DFT results

YAlO3 (space group R-3c), gap: HSE06, wavelength: 589, thickness: 500 | r²SCAN with independent particles and HSE06's gap, where absorption reaches 1 per μm (remark: 0.45 eV above the gap) | photon energy at α = 1 × 10⁴ cm⁻¹: 7.19 eV
Nb2Ba5O10 (space group C2, No. 5), gap: HSE06, wavelength: 589, thickness: 500 | r²SCAN with independent particles and HSE06's gap, where absorption reaches 1 per μm (remark: by direct transitions alone, 0.29 eV above the indirect gap) | photon energy at α = 1 × 10⁴ cm⁻¹: 4.28 eV
MgCs3BrCl4 (space group I4/mcm, No. 140), gap: HSE06, wavelength: 589, thickness: 500 | r²SCAN+rVV10 with independent particles and HSE06's gap, where absorption reaches 1 per μm | photon energy at α = 1 × 10⁴ cm⁻¹: 5.77 eV
Rb2CaMgCl6 (space group I4/m), gap: HSE06, wavelength: 589, thickness: 500 | r²SCAN with independent particles and HSE06's gap, where absorption reaches 1 per μm | photon energy at α = 1 × 10⁴ cm⁻¹: 7.01 eV